MFM capacitor at V = 0 (film: Pca21 Hf0.5Zr0.5O2 (001), both electrodes: TaN (111) with Ta termination), 8 cation planes thick, ordered alloy, rock-salt TaN strained to fit the film, abrupt single-domain model, polarization counted from cubic fluorite, with 1 O removed for each outermost cation at its top interface, polarized away from the top interface
functional: r²SCAN+rVV10
remark: not checked against measurements; an electrode reconstructed in the reference capacitor
shift of the top interface's electron barrier from the stoichiometric interface's: 0.51 eV

beta-Ga2O3 [C2/m, #12], selenium substitutional on oxygen (Se_O), O site surrounded by 3 Ga atoms averaging 1.91 Å away, m_tot(q = +2) = 0 μB, m_tot(q = +1) = 1 μB
functional: HISS
remark: one charge is never the lowest (negative U)
mass-weighted displacement ΔQ between the charge states (+2/+1): 5.65 amu^½ Å
largest displacement of an atom between the charge states (+2/+1): 0.72 Å

fluorinated m-HfO2(001) [7.6 bridging F nm⁻², 3.8 O nm⁻² → 2 F each], removal of one surface atom as HfF4(g), 1.05 nm² supercell
functional: r²SCAN+rVV10
remark: not checked against measurements; an upper bound; the starting surface has a lower form
removal energy (at the easiest site found, with any ligands taken from the surface): 4.91 eV

gas-phase dissociative ionization e⁻ + CoCp(CO)(NMe3) → Co(CO)(NMe3) + Cp⁺ + 2 e⁻
functional: r²SCAN-D4//ωB97X-D3(BJ)
remark: not checked against measurements; a ground state's spin is unsure
thermochemical threshold energy at 0 K: 10.97 eV

2D SiSe (monolayer, SnS prototype), lowest structure found in 2×2 supercell search, polar lattice, SG P1
functional: r²SCAN+rVV10
remark: not checked against measurements; only roughly relaxed, and may have returned to the polar or another known form
magnitude of the electrostatic potential step across it: 0.15 V
thickness between its outer atomic planes: 4.03 Å

otherwise Cl-passivated Ge(001)-2×1 surface, reaction F* + H* → HF(g) (recombinative desorption) at the two atoms of one dimer (Ge-F and Sn-H), 2.56 nm² supercell
functional: transition-state theory on r²SCAN+rVV10
remark: this method missed its lab check on barriers
log10 of the rate constant of crossing the barrier in s⁻¹ (300 °C): -0.6
log10 of the rate constant of crossing the barrier in s⁻¹ (400 °C): 1.4
log10 of the rate constant of crossing the barrier in s⁻¹ (500 °C): 2.9

cubic InAl3As4 [P-43m, #215], calcium substitutional on aluminum (Ca_Al), ordered structure, atoms exchanged with the bulk elements
functional: HSE06
remark: not converged with the cell's size; not checked against measurements
formation energy with Fermi level at valence band top (charge 0): 1.14 eV

SiGe (F-43m) with V on 6.25% of the Ge sites (1.5×10²¹ cm⁻³), ordered alloy, periodic array of neutral dopants, at the undoped r2SCAN lattice, no spin-orbit coupling
functional: HSE06 on r²SCAN geometries
remark: not checked against measurements; its carriers are neither clearly free nor bound; the valence band edge is ill-defined
shift on doping of the lowest level into which the valence band edge splits (majority spin): -0.308 eV
spectral weight of the lowest level into which the valence band edge splits (majority spin): 78 %
shift on doping of the second-lowest level into which the valence band edge splits (majority spin): 1.482 eV
spectral weight of the second-lowest level into which the valence band edge splits (majority spin): 8 %
shift on doping of the third-lowest level into which the valence band edge splits (majority spin): 2.178 eV
spectral weight of the third-lowest level into which the valence band edge splits (majority spin): 11 %

orthorhombic Si2CN4 [Aea2, #41], gallium substitutional on carbon (Ga_C), μi = μi(pure element) for every species
functional: rev-vdW-DF2 with HSE06 band edges
remark: not converged with the cell's size; not checked against measurements
formation energy with Fermi level in mid gap: 2.38 eV
most stable charge with Fermi level in mid gap: -1 e

orthorhombic Cu3Al [Pmmn, #59], free-standing (100) nanofilm (thickness 0.42 nm), a shorter than b, 2 atomic layers, 300 K, current along [010]
functional: PBEsol on rescaled r²SCAN geometries
remark: not checked against measurements
ballistic conductance per width: 6.44 G₀/nm
ballistic conductance per cross-sectional area: 1.19 ×10¹⁵ S/m²
ratio to the bulk's ballistic conductance per area: 1.24
ratio to the bulk's conductivity (at the same constant relaxation time): 1.17

4H-SiC, palladium substitutional on carbon (Pd_C), 4H phase, 1×10²⁰ cm⁻³ neutral defects on C h sites
functional: r²SCAN + T-matrix and Boltzmann transport
remark: this method missed its lab check
lattice thermal conductivity at 300 K (perpendicular to c): 142 W/(m K)
lattice thermal conductivity at 300 K (along c): 128 W/(m K)

Ag adatom on bare InAs(110)
functional: rev-vdW-DF2
remark: the same calculation in r2SCAN+rVV10 missed its lab check on barriers
hopping diffusion barrier in the easiest direction: 0.145 eV
hopping diffusion barrier in the second easiest direction: 0.778 eV

aqueous cleavage of the Sn-O bond of Sn(OH)3-OIn(OH)2(H2O) (a cluster model of an oxide of In, Ga, Zn or Sn, such as IGZO or ITO) by water, +3 explicit H2O, pure H2O, hydrolysis
functional: ωB97M-V/C-PCM//B3LYP-D4
remark: this method missed its lab check; the metal has fewer neighbors than in many solids, so may react far more easily than its film; the metal may hold too few waters; ωB97M-V's barriers on metals are below measured ones; forms with a further bridge, which can be much lower, were left out
Gibbs energy barrier at 25 °C (largest rise from the reactants or any minimum reached first): 41.7 kJ/mol
log10 of the Eyring rate per bond in s⁻¹ (25 °C, in pure water): 5.5

fluorinated monoclinic ZrO2(-111), with 18.0 F per nm², band of the Zr-F stretch of F bonded to two Zr (mixed with the antisymmetric Zr-F stretch of F bonded to three Zr; the lower in wavenumber of 2 such; 3 modes per cell), 1.3 nm² surface cell
functional: PBEsol
mean length of the stretching bonds: 2.073 Å

reaction MoCp2Cl2(g) + 5/7 (CH3)3CNH2(g) → Mo(s) + 16/7 CpH(g) + 5/7 CH3CN(g) + 2 HCl(g)
functional: CCSD(T) with measured sublimation enthalpies
reaction enthalpy at 298 K: 2.68 eV

hydroxylated (101) surface of α-cristobalite SiO2, 4.9 OH nm⁻², all single silanols, reaction O-SiHMe2* + O3 → O-SiMe2(OOOH)* (oxidant's insertion; following O-H* + SiH2Me2 → O-SiHMe2* + H2; the grafted Si is bonded to one O of the surface), 1.63 nm² supercell
functional: ωB97M-V//r²SCAN+rVV10
remark: not checked against measurements; one determinant describes ozone poorly
activation barrier (from the adsorbed state): 0.46 eV
transition-state energy (relative to the separated reactants): 0.14 eV
reverse barrier: 4.27 eV
overall barrier (largest rise from any state to a later one): 0.46 eV

gas-phase oxygen transfer Cu(hfac) + N2O → CuO(hfac) + N2, hfac: hexafluoroacetylacetonate
functional: PBE0-D3(BJ)//ωB97X-D3(BJ)
remark: the same calculation in ωB97M-V missed its lab check on activation energies; DFT didn't confirm the whole path; a far lower saddle may exist
transition-state enthalpy at 298 K (relative to the separated reactants, triplet path, step 2 of 2): 106.3 kJ/mol

Si(100)-(2×1) with one Si–OH and one Si–H on every dimer (same-side OH ordering along the row), reaction O-H* + O-Ti(NMe2)3* → (O)2Ti(NMe2)2* + HNMe2 (later ligand exchange; following O-H* + Ti(NMe2)4 → O-Ti(NMe2)3* + HNMe2; the grafted Ti is bonded to one O of the surface), cell area 1.18 nm²
functional: r²SCAN+rVV10
remark: its k-points omit Γ, so the gap may be too wide; may be largely strain
highest occupied level of the slab (after the step, with any gaseous product gone, relative to vacuum): -4.47 eV
lowest unoccupied level of the slab (after the step, with any gaseous product gone, relative to vacuum): -2.93 eV

clean p(2×2)-reconstructed Si0.5Ge0.5(100) surface with asymmetric dimers, C atom (bonded to H, 2 C and O) of intact adsorbed iPrOH, coverage = 0.82/nm2
functional: r²SCAN ΔSCF on r²SCAN+rVV10 geometries
remark: one random arrangement of the alloy; less sure, as electrons probably drifted into a level that the hole pulls down
core-level C 1s binding energy (from the vacuum level of the adsorbate-free surface, calibrated to one measured line): 292.15 eV

Ge(100)-(2×1), with one H on each dimer atom, N atom (in C4H13N2Si; bonded to 2 C and Si; one of 2 alike) of the adsorbed product of the step Ge-H* + SiH(NMe2)3 → Ge-SiH(NMe2)2* + HNMe2, coverage 0.78 per nm²
functional: r²SCAN ΔSCF on r²SCAN+rVV10 geometries
remark: not checked against measurements; the product may have lower forms
core-level N 1s binding-energy shift (relative to N bonded to 2 C and Si in gaseous SiH(NMe2)3): -0.87 eV
initial-state part of the N 1s shift (relative to N bonded to 2 C and Si in gaseous SiH(NMe2)3): 0.78 eV
final-state (screening) part of the N 1s shift (relative to N bonded to 2 C and Si in gaseous SiH(NMe2)3): -1.65 eV

Ca/O co-substituted wurtzite AlN (2.08% of cation sites Ca, 2.08% of anion sites O), zero external stress, single Al47CaN47O SQS cell, concerted ferroelectric switching via layered hexagonal geometry
functional: r²SCAN
remark: the same calculation in r2SCAN+rVV10 missed its lab check; real films switch at far lower fields
intrinsic coercive field from the path's steepest slope (forward): 31.4 MV/cm
intrinsic coercive field from the path's steepest slope (backward): 31.4 MV/cm

thermal ALD of NiAl on Al/Ni-terminated NiAl(110) from Ni(dmap)2, then AlH(CH3)2, doses: 10 Pa for 2 s then 100 Pa for 10 s, with 5 s purges, dmap: 1-dimethylamino-2-propoxide
functional: a mean-field microkinetic model on optB88-vdW//rev-vdW-DF2 (worse than guessing on published processes)
remark: this model missed its lab check; growth from the precursor alone may be false; the model has no sink for the precursor's carbon, so any that stays limits growth; saturation is unsure, as dense layers rebuild the surface; unlimited, CVD-like growth from an endless supply of gas, off the film's composition, with solid Al2O3 favoured; the co-reactant alone keeps depositing its own metal; not yet steady
net Al growth per cycle (400 °C): 840 atoms/nm²
net Ni growth per cycle (400 °C): 0.20 atoms/nm²

excess Sr atom in non-crystalline Ta2O5, midgap Fermi level
functional: DD-PBE0 on r²SCAN geometries
remark: not checked against measurements; a learned potential made the glass
most stable charge state: 2 e

amorphous oxide with a metal composition of In:Ga:Zn = 3:1:1, O atom (bonded to 1 In and 2 Zn; 3.73 Å from the defect) at interstitial H (charge +1; as a hydroxyl; nearest metals Zn at 2.4 Å, Zn at 2.4 Å, In at 2.7 Å, In at 2.9 Å and Ga at 3.0 Å)
functional: r²SCAN
remark: not checked against measurements; a learned potential made the glass; without the cell's charged background, about 0.2 eV higher per unit of positive charge; with the core hole its sign may differ
initial-state O 1s binding-energy shift (relative to its element's mean in the defect-free film): -0.27 eV
initial-state O 1s binding-energy shift (relative to the same atom without the defect): 0.39 eV